Calculated properties

Formula  Symmetry  System  Functional  Remark  Surface energy γ [J/m^2]
SrGaSiH  P3m1  (11-20) surface, 6.2 Å film  HSE06 hybrid DFT  doubtful: it includes the strain energy of another functional's geometry  0.91
monoclinic AgAuTe(001) slab  C2/m, #12  11.1 Å film  PET-OMat-S (machine-learned potential)  -  0.20
hexagonal RuB(101̄0) slab  P6₃/mmc, #194  7.4 Å film  vdW-DF-C09  doubtful: it includes the strain energy of another functional's geometry  2.79
orthorhombic LiCaSb(001) slab  Pnma, #62  16.4 Å film  PET-MAD-S 1.6 (machine-learned potential)  -  0.78